At the r²SCAN level, the dilute B_Si defect in Ir3Si4 in Pnma shows a solution energy referenced to the solute chemical potential at saturation of 0.35 eV and a ΔV of -6.2 Å³ per solute atom.
According to r²SCAN, Ru at infinite dilution in TiCuGe in Pnma (remark: it replaces Cu) has a solution energy referenced to the solute chemical potential at saturation of 0.21 eV and a ΔV of 2.7 Å³ per solute atom.
At the r²SCAN level, Sc at infinite dilution in CuAu-I-type MnIr (remark: it replaces Mn) shows a solution energy referenced to the solute chemical potential at saturation of 0.95 eV and a ΔV of 7.2 Å³ per solute atom.
According to r²SCAN+rVV10, a dilute Ag solute in MoTe2 in P21/m (remark: it replaces Te) has a solution energy referenced to the solute chemical potential at saturation of 1.33 eV and a ΔV of -5.0 Å³ per solute atom.
At the r²SCAN level, Mg at infinite dilution in Ti3VN4 in Pm-3m (remark: it replaces V) shows a solution energy referenced to the solute chemical potential at saturation of -0.09 eV and a ΔV of 0.5 Å³ per solute atom.
According to r²SCAN+rVV10, Al at infinite dilution in LaScSb in I4/mmm (remark: it replaces Sb) has a solution energy referenced to the solute chemical potential at saturation of 0.29 eV and a ΔV of -1.2 Å³ per solute atom.
According to r²SCAN, Co at infinite dilution in Ti2AlN in P6_3/mmc (remark: it replaces Al) has a solution energy referenced to the solute chemical potential at saturation of 1.15 eV, a ΔV of -2.6 Å³ per solute atom and an impurity magnetic moment of 1.8 μB.
According to r²SCAN, As at infinite dilution in Zr3CuO in Cmcm (remark: it replaces Cu) has a solution energy referenced to the solute chemical potential at saturation of 0.20 eV and a ΔV of 1.4 Å³ per solute atom.